According to r²SCAN, Ag₃TaTe₂Se₂ (Cmm2) (remark: signs depend on the cell's orientation) has a second-order NLO tensor element d31 of -9.80 pm/V, a second-order NLO tensor element d33 of 8.54 pm/V and a second-order NLO tensor element d32 of 1.24 pm/V.

According to r²SCAN, CaHAsO₄·2H₂O (Cc) (remark: signs depend on the cell's orientation) has a second-order NLO tensor element d33 of 0.76 pm/V, a second-order NLO tensor element d31 of -0.53 pm/V, a second-order NLO tensor element d32 of 0.38 pm/V, a second-order NLO tensor element d11 of 0.12 pm/V, a second-order NLO tensor element d12 of -0.11 pm/V and a second-order NLO tensor element d13 of 0.06 pm/V.